First-principles data

compound  system  method  remark  result
MoO2Cl2 adsorbed on GaN(10-10), with one F on each top Ga and one H on each top N  coverage 1.01 per nm², intact  RPBE-D3//r2SCAN+rVV10  not checked against measurements; at best metastable, as a reacted form is lower in r2SCAN+rVV10  E<sub>ad</sub> (negative values indicate attraction to the surface) -0.80 eV
α-cristobalite SiO2(101) with 4.9 single silanols per nm²  reaction Y-O-H* + GaMe3 → Y-O-GaMe2* + CH4 (next cycle's ligand exchange; following O-H* + YCp3 → O-Y(C5H5)2* + CpH and then O-Y(C5H5)2* + H2O → O-Y(C5H5)(OH)* + CpH and then O-Y(C5H5)(OH)* + H2O → O-Y(OH)2* + CpH; the grafted Y is bonded to three O and one OH of the surface), 1.63 nm² cell  r2SCAN+rVV10  a surface group had already gained or lost an atom, unlike in the equation; the starting fragment isn't quite the equation's  TS bond length of the new H-C bond 1.40 angstrom; TS bond length of the new Ga-O bond 1.93 angstrom; saddle-point distance R(O···H) of the bond broken in the reaction 1.27 angstrom; saddle-point distance R(Ga···C) of the bond broken in the reaction 2.23 angstrom; lower limit of the transition-state imaginary vibrational frequency 1379 cm^-1
single Mo adatom on the Al(111) surface alloy with 25 at.% Mg in the outermost layer  -  r2SCAN+rVV10  not checked against measurements; the adatom is metastable, as it's lower once it enters or rearranges the surface; functionals disagree on its spin; the added element's arrangement is assumed  hopping diffusion barrier E<sub>hop</sub> along the lowest-barrier direction 0.611 eV
non-crystalline Si<sub>3</sub>N<sub>4</sub> with surface concentrations [NH<sub>2</sub>] = 4.3 nm⁻² and [NH] = 4.3 nm⁻²  etch step (*N)2SiF2 + HCl(g) → (*N)SiClF2 + *NH (HCl breaking the Si-N back bond; once the site has reacted with 1 HF), fourfold-coordinated Si, initially 1.59/1.60 Å from its F neighbors and 1.71/1.73 Å from its N neighbors, 1.71 Å bond dissociates, 1.16 nm² simulation cell  HSE06-D3(BJ)//r2SCAN+rVV10  not checked against measurements; its edge-sharing tetrahedra may be unusually reactive; one patch of a glass that a learned potential made; one site of one small amorphous model; the surface is metastable, as it has a lower form  energy of reaction (infinitely separated reactants to product) -0.35 eV
AlN (hexagonal, P63mc) with 2.78% S occupancy on the N site (1.3×10²¹ cm⁻³)  neutral dopants in periodic images, cell of undoped host at r2SCAN, C<sub>s</sub>, no SOC  r²SCAN  not checked against measurements  CB velocity ratio (doped/undoped, corrected for zone folding, at the E<sub>F</sub> expected for 1 e⁻ per dopant) 0.94; unfolded conduction-band spectral weight at the Fermi level expected for one electron per dopant 84 %; S character of the CB (at E<sub>F</sub> for 1 e⁻ per dopant) 2.8 %; replaced-atom character of the undoped conduction band at the energy corresponding to a filling of one electron per dopant 1.0 %
initially unpassivated InP(110) with bromine adsorbed to an areal density of 1.4 atoms/nm²  A = 1.47 nm² per surface cell  r2SCAN+rVV10  from a provisional projection  pre-modification mean ICOHP of the back bonds to In that survive, at surface P that becomes bonded to 1 added Br -4.80 eV; final-state average ICOHP of the unbroken back bonds to In of surface P atoms having 1 added Br neighbors -4.11 eV
amorphous 2:3:1 indium-gallium-zinc oxide  Ga atom (bonded to 5 O; 3.97 Å from the defect) at an O vacancy (charge +2; the missing O was bonded to 4 In; nearest metals In at 2.0 Å, In at 2.3 Å, In at 2.3 Å, In at 2.4 Å and Ga at 3.8 Å)  r²SCAN  such values missed their lab check; a learned potential made the glass; includes a lasting rearrangement of the glass; the sign means little, as η is near 1  gallium-71 quadrupolar coupling C_Q -14.2 MHz; asymmetry parameter of the nuclear quadrupole interaction 0.99
amorphous In-Ga-Zn oxide (In:Ga:Zn = 1:3:6)  Zn atom (bonded to 4 O at 1.89 to 2.06 Å), defect-free, quenched sample 5  LAK on r2SCAN geometries  such values missed their lab check; a learned potential made the glass  QCC C_Q for Zn-67 25.5 MHz
zircon-type hafnium(IV) silicate  Si<sub>Hf</sub>–Ti<sub>Hf</sub> complex, charge -1, spin 1/2, about Cs symmetry, nucleus: O with 1 Si at 1.63 Å, 1 Ti at 2.11 Å and 1 Hf at 2.23 Å, 2.11 Å from the atom with the most spin, mean of 2 alike  HSE  -  p-projected spin magnetization within the atom's PAW sphere -0.005 electrons
Si-terminated hexagonal MoSi<sub>2</sub>(10-11) slab with F in a subsurface interstitial position  least tightly bound of 4 adsorbed F per cell (5.6 per nm²), incorporated at its most favorable site up to 2.15 Å into the slab, with the others kept on the surface  RPBE on rescaled rev-vdW-DF2 geometries  the same calculation in rev-vdW-DF2 missed its lab check on pure metals; metastable, as a structure with a displaced host atom lies lower  ΔE vs. F(ads) 5.02 eV
short-circuited Ru(0001)/Pca2_1-HfO<sub>2</sub>(111)/Ru(0001) heterostructure  6 cation planes thick, hcp Ru strained to fit the film, abrupt single-domain model, polarization counted from cubic fluorite, with 1 O removed for each outermost cation at its top interface, polarized toward the top interface  r2SCAN+rVV10  the same calculation in HSE06 missed its lab check  Φ<sub>n</sub> (P pointing away from the interface) 1.97 eV; electron injection barrier at the electrode to which the polarization points 1.59 eV; p-type SBH (polarization away from the interface) 2.93 eV; p-type SBH (polarization into the interface) 3.31 eV
second transition state in the aqueous cleavage of the Si-Br bond of Si(SiH3)3-Br (a cluster model of silicon after a halogen's etch) by HF  6 further explicit waters, etchant at 1 mol/L, associative path; at this point: 2 H transfers  B3LYP-D4/C-PCM  -  distance between the central Si and the leaving Br 3.006 angstrom; magnitude of the imaginary vibrational frequency 418 cm^-1